(001)-oriented monoclinic HfO2 between (001)-oriented Ti3AlC electrodes, Al atom (bonded to 1 F at 1.90 Å and 8 Ti at 2.65 to 3.16 Å; bonded to the added F; 4.1 Å into the electrode from the electrode's outer plane) at interstitial F (4.1 Å into the electrode from the electrode's outer plane) in a stack by r²SCAN (remark: one small model of the interface; the stack's own moments are left out) => Bader partial charge q of aluminum (ground state) -0.75 e
clean AlN(10-10) slab, surface Al atom (bonded to 3 N, and to O of the adsorbate; level with the adsorbate-free surface's top heavy atom; Al-N 1.83 to 1.94 Å, Al-adsorbate O 1.90 Å) beside intact adsorbed CoCp(CO)2, adsorption density 1.08 nm⁻² by r²SCAN on r²SCAN+rVV10 geometries => ground-state partial charge on Al from Bader analysis 2.41 e, QTAIM charge of Al in the presence of the core hole, including the hole's charge 2.66 e
4H-SiC(0001) with each outermost Si capped by one OH, Al atom (bonded to O and 2 C, and to O of the surface) of intact adsorbed AlMe2(OiPr), adsorption density 1.02 nm⁻² by r²SCAN on r²SCAN+rVV10 geometries (remark: an idealized termination) => ground-state partial charge on Al from Bader analysis 2.36 e, QTAIM charge of Al in the presence of the core hole, including the hole's charge 2.57 e, adsorbate's uptake of Bader electrons in response to core ionisation (overstates the charge transfer) 0.15
clean Mo(110) surface, Al atom (in C2H6Al; bonded to 2 C, and to 3 Mo of the surface) of the adsorbed product of the step AlHMe2 → AlMe2* + H*, adsorption density 0.89 nm⁻² by r²SCAN on r²SCAN+rVV10 geometries (remark: the product may have lower forms) => ground-state partial charge on Al from Bader analysis 1.74 e, QTAIM charge of Al in the presence of the core hole, including the hole's charge 0.86 e, adsorbate's uptake of Bader electrons in response to core ionisation (overstates the charge transfer) 1.60
amorphous Al2O3 with 7.2 OH per nm², surface Al atom (bonded to 4 O; 3.0 Å below the adsorbate-free surface's top heavy atom) beside the adsorbed product of the step O-H* + InMe3 → O-InMe2* + CH4, coverage 0.90 per nm² by r²SCAN on r²SCAN+rVV10 geometries (remark: one small patch, and a learned potential made the glass; the surface is metastable, as it has a lower form; the product may have lower forms) => ground-state partial charge on Al from Bader analysis 2.48 e, QTAIM charge of Al in the presence of the core hole, including the hole's charge 2.94 e
m-zirconium(IV) oxide, aluminum–gallium complex (Al_{Zr}–Ga_{Zr}), charge -2, atom: Al with 6 O at 1.87 to 2.24 Å, part of the defect by r²SCAN => ground-state q_Bader(Al) 2.53 e
hexagonal boron nitride, aluminum–silicon complex (Al_{B}–Si_{B}), at the measured lattice, charge -1, atom: Al with 4 N at 1.74 to 2.09 Å, part of the defect by r²SCAN => ground-state q_Bader(Al) 2.40 e
tetragonal strontium titanium trioxide, aluminum–vacancy complex (Al_{Ti}–Vac_{O}), charge +1, on the O site with 2 Ti at 1.96 Å and 4 Sr at 2.76 Å, atom: Al with 5 O at 1.78 to 1.90 Å, part of the defect by r²SCAN => ground-state q_Bader(Al) 2.48 e